Simulation summary

At the r²SCAN+rVV10 level, the reaction O-[C4H12NSi]* + Hf(OiPr)4 → O-Hf(OiPr)3* + [C4H12NSi]OiPr (Hf(OiPr)4 = tetraisopropoxohafnium) at a full inhibitor layer of bis(dimethylamino)dimethylsilane (bound by SiMe2(NMe2)2 + H* → SiC4H12N* + C2H7N; 2.1 per nm²), less one molecule per cell, on OH-terminated amorphous SiO2 (4.1 OH nm⁻²) (1.45 nm² supercell) (remark: an unconfirmed saddle; one patch of a glass that a learned potential made; the reference layer relaxed to a lower form; the slab has a lower form) shows a Bader charge of the reacting Si atom at the transition state of 3.07 e and a Bader charge of the reacting Hf atom at the transition state of 2.65 e.

According to r²SCAN+rVV10, the reaction Ta(NtBu)(NMe2)3 → TaC10H27N4* (in which the surface's N-Si bond parts; Ta(NtBu)(NMe2)3 = (tert-butylimido)tris(dimethylamido)tantalum) on a-Si3N4 surface bearing 4.3 NH2 groups and 4.3 NH groups per nm² (1.16 nm² supercell) (remark: one patch of a glass that a learned potential made; the slab has a lower form) has a Bader charge of the reacting Si atom at the transition state of 3.09 e.